PBE+D3 run on beta-quartz SiO2 finished: energy relative to the Ima2 structure = -33.03 meV/atom
PET-OMat-S (machine-learned potential) run on beta-NaFeO2-type ZnGeN2 finished: energy relative to the Ima2 structure = -423.1 meV/atom